Computed values

ordered Hf1.5Zr0.5Fe2Cu (space group P1, triclinic) by r2SCAN => average distance from Hf to its 15 nearest neighbors 2.956 Å
HfTa2TiSi2 (space group Pmc21) by r2SCAN => average distance from Hf to its 15 nearest neighbors 3.053 Å
HfTa3Pt4Si4 (space group Pm, monoclinic) by r2SCAN => average distance from Hf to its 15 nearest neighbors 2.995 Å, average distance from Ta to its 15 nearest neighbors 2.980 Å